When an O atom (bonded to 4 In; 3.48 Å from the defect) at an O vacancy (charge 0; the missing O was bonded to 3 In; nearest metals In at 1.8 Å, In at 2.3 Å, In at 2.3 Å, In at 3.1 Å and In at 3.6 Å) in amorphous In-Ga-Zn-O (In:Ga:Zn = 10:1:1) is calculated with r²SCAN (remark: such values missed their lab check; a learned potential made the glass; it may ionize in a larger cell), the ¹⁷O NMR quadrupolar coupling parameter C_Q is 1.90 MHz and the quadrupole asymmetry parameter η is 0.64.
We ran scalar-relativistic Hartree-Fock on the isolated neutral Si–Tc diatomic system (lowest electronic state obtained, classical binary collision, repulsive part of the potential only, energy in the centre-of-mass frame) (remark: not checked against measurements) and found that its diffusion cross-section Q⁽¹⁾ at E = 100 eV is 3.78 Å², its diffusion cross-section Q⁽¹⁾ at E = 300 eV is 2.27 Å², its diffusion cross-section Q⁽¹⁾ at E = 1000 eV is 1.11 Å² and its diffusion cross-section Q⁽¹⁾ at E = 3000 eV is 0.533 Å².